Simulation summary

Crystal  Symmetry  Method  Remark  Energy of mixing from K3NbO2S2 and K3NbO2Se2 in the Fmm2 structure [meV/atom]
K3NbO2SeS  Cm  SCAN  doubtful: it includes the strain energy of another functional's geometry  -0.075